Calculated properties

Ag2Cu7(110) surface in I4/mmm, t_film = 3.9 Å | DFT (LDA) (remark: doubtful: it includes the strain energy of another functional's geometry) | γ_surf: 1.7 J m⁻²
RhAsP in P21/c, (001) surface, 11.0 Å film | DFT-r2SCAN | γ_surf: 1.3 J m⁻²
Zr2TiN in Immm, (100) surface, 8.2 Å film | DFT-HSE06 (remark: doubtful: it includes the strain energy of another functional's geometry) | γ_surf: 2.4 J m⁻²
O6PtSrTe(11-20) surface in P312, t_film = 5.2 Å | MACE-MPA-0 (machine-learned potential) | γ_surf: 1.1 J m⁻²
HLaS2(110) surface in P2_1/m, t_film = 10.1 Å | SevenNet-l3i5 (machine-learned potential) | γ_surf: 0.6 J m⁻²
V4InAlC2 in P-6m2, (11-20) surface, 7.3 Å film | PET-OMAD-S (machine-learned potential) | γ_surf: 2.7 J m⁻²
Nb2BAs in P63/mmc, (11-20) surface, 5.0 Å film | DFT-r2SCAN | γ_surf: 2.7 J m⁻²
FeTi2O5 in Cmcm, (001) surface, 20.0 Å film | r2SCAN+rVV10 (remark: doubtful: it includes the strain energy of another functional's geometry) | γ_surf: 1.4 J m⁻²
MgScNiCu in F-43m, (110) surface, 4.4 Å film | DFT-PBEsol | γ_surf: 1.3 J m⁻²
AgCl6InK(100) surface in C2, t_film = 13.8 Å | PET-OMAD-S (machine-learned potential) | γ_surf: 0.1 J m⁻²
Ag2Br4Hg(101) surface in I-42m, t_film = 10.7 Å | r2SCAN+SOC (remark: doubtful: it includes the strain energy of another functional's geometry) | γ_surf: 0.1 J m⁻²
BiIrSe(001) surface in P2_1/c, t_film = 9.5 Å | DFT-PBEsol | γ_surf: 0.7 J m⁻²
Y6CoBr10 in P-1, (010) surface, 8.0 Å film | optB88-vdW (remark: doubtful: it includes the strain energy of another functional's geometry) | γ_surf: 0.2 J m⁻²
Nb3Si2(101) surface in P4/mbm, t_film = 9.3 Å | SevenNet-l3i5 (machine-learned potential) | γ_surf: 2.6 J m⁻²
FeRhPd in P4/nmm, (110) surface, 7.6 Å film | HSE12 (remark: doubtful: it includes the strain energy of another functional's geometry) | γ_surf: 1.8 J m⁻²
MoTaW2(110) surface in P4mm, t_film = 4.5 Å | r2SCAN+D3(BJ)-ATM | γ_surf: 3.5 J m⁻²